First-principles data

Compound, Symmetry, System, Method, Remark, Result
wurtzite GaN, P63mc, "fluorine–manganese complex (F_i–Mn_Ga), charge +1, spin 1, about Cs symmetry, nucleus: N with 1 Mn at 1.91 Å and 3 Ga at 1.94 to 2.06 Å, 1.91 Å from the atom with the most spin", r2SCAN on HSE06 geometries, may be spin-contaminated; in a test radical the isotropic part was over 25% off the all-electron value, isotropic ¹⁴N hyperfine coupling a -2.91 MHz; axial ¹⁴N hyperfine coupling b (A∥ = a + 2b) -2.99 MHz
wurtzite AlN, -, "vacancy–yttrium complex (Vac_Al–Y_Al), charge -2, spin 1/2, about Cs symmetry, nucleus: N with 3 Al at 1.86 Å, with the most spin", HSE06, -, isotropic ¹⁴N hyperfine coupling a 25.6 MHz; axial ¹⁴N hyperfine coupling b (A∥ = a + 2b) 36.6 MHz; quadrupole coupling eQVzz/h of ¹⁴N 5.14 MHz; field-gradient asymmetry η 0.06; net spin on the atom (in its Voronoi cell) 0.786 electrons; net s spin on the atom (in its PAW sphere) 0.019 electrons
h-BN, P63/mmc, "silicon–magnesium complex (Si_B–Mg_B), at the measured lattice, charge +1, spin 1/2, about C1 symmetry, nucleus: N with 1 B at 1.39 Å, 1 Si at 1.63 Å and 1 Mg at 1.97 Å, 2.6 Å from the atom with the most spin", HSE06, -, isotropic ¹⁴N hyperfine coupling a 25.3 MHz; axial ¹⁴N hyperfine coupling b (A∥ = a + 2b) 5.82 MHz; quadrupole coupling eQVzz/h of ¹⁴N -1.27 MHz; field-gradient asymmetry η 0.73; net spin on the atom (in its Voronoi cell) 0.110 electrons; net s spin on the atom (in its PAW sphere) 0.010 electrons